Calculated properties

1. SnNi2Te3 in P-3m1: r2SCAN+rVV10 ε″ (interband, 0.5 eV) 87, ε″ (interband, 0.75 eV) 50, ε″ (interband, 1 eV) 41, ε″ (interband, 1.25 eV) 32, ε″ (interband, 1.5 eV) 28, ε″ (interband, 2 eV) 19
2. Ag3IrI2Cl6 in C2/m: r2SCAN+rVV10 ε″ (interband, 0.5 eV) 11, ε″ (interband, 0.75 eV) 3.2, ε″ (interband, 1 eV) 3.3, ε″ (interband, 1.25 eV) 3.7, ε″ (interband, 1.5 eV) 3.6, ε″ (interband, 2 eV) 1.1